DFT results

| Crystal | System | Functional | Shortest bond length from Ga to the ligand's phosphoryl O [Å] | Longest bond length from Ga to the ligand's phosphoryl O [Å] | Bond length from Ga to hydroxide [Å] | Shortest bond length from Ga to water [Å] | Longest bond length from Ga to water [Å] |
|---|---|---|---|---|---|---|---|
| [Ga(C<sub>2</sub>H<sub>6</sub>O<sub>7</sub>P<sub>2</sub>)(OH)(H<sub>2</sub>O)<sub>3</sub>] species in an aqueous medium | octahedral, singlet, ligand bound by 2 phosphoryl O, protonated at alcohol O and phosphoryl O ×2; ligand, in any protonation state: 1-hydroxyethane-1,1-diphosphonate | B3LYP-D4/C-PCM with no outer waters | 1.963 | 1.981 | 1.901 | 2.054 | 2.075 |